NiPdSi [P-62m], r2SCAN structure
functional: r2SCAN + Boltzmann transport with a constant mean free path
remark: not checked against measurements
transverse orbital magnetoresistance Δρ/ρ (averaged over three axes, with field times mean free path at 100 T nm): 1.3 %
transverse orbital magnetoresistance Δρ/ρ (averaged over three axes, with field times mean free path at 1000 T nm): 47 %
longitudinal orbital magnetoresistance Δρ/ρ (averaged over three axes, with field times mean free path at 100 T nm): 0.42 %
longitudinal orbital magnetoresistance Δρ/ρ (averaged over three axes, with field times mean free path at 1000 T nm): 11 %

β-YAl3 [R-3m], r2SCAN structure
functional: r2SCAN + Boltzmann transport with a constant mean free path
remark: not checked against measurements
transverse orbital magnetoresistance Δρ/ρ (averaged over three axes, with field times mean free path at 100 T nm): 2.7 %
transverse orbital magnetoresistance Δρ/ρ (averaged over three axes, with field times mean free path at 1000 T nm): 66 %
longitudinal orbital magnetoresistance Δρ/ρ (averaged over three axes, with field times mean free path at 100 T nm): 1.5 %
longitudinal orbital magnetoresistance Δρ/ρ (averaged over three axes, with field times mean free path at 1000 T nm): 35 %

Nb3Be2 [P4/mbm, #127], relaxed using the r2SCAN functional
functional: HSE06 + Boltzmann transport with a constant mean free path
remark: not checked against measurements
transverse orbital magnetoresistance Δρ/ρ (averaged over three axes, with field times mean free path at 100 T nm): 1.7 %
transverse orbital magnetoresistance Δρ/ρ (averaged over three axes, with field times mean free path at 1000 T nm): 39 %
longitudinal orbital magnetoresistance Δρ/ρ (averaged over three axes, with field times mean free path at 100 T nm): 0.45 %
longitudinal orbital magnetoresistance Δρ/ρ (averaged over three axes, with field times mean free path at 1000 T nm): 8.0 %

LaRuSi2 [P21/m, #11], r2SCAN-relaxed structure, b < a < c
functional: PBEsol + Boltzmann transport with a constant mean free path
remark: not checked against measurements
transverse orbital magnetoresistance Δρ/ρ (averaged over three axes, with field times mean free path at 100 T nm): 1.1 %
transverse orbital magnetoresistance Δρ/ρ (averaged over three axes, with field times mean free path at 1000 T nm): 32 %
longitudinal orbital magnetoresistance Δρ/ρ (averaged over three axes, with field times mean free path at 100 T nm): 0.58 %
longitudinal orbital magnetoresistance Δρ/ρ (averaged over three axes, with field times mean free path at 1000 T nm): 15 %